AlIr2O6 in P42/mnm, (101) surface; r2SCAN; surface energy 2.25 J/m2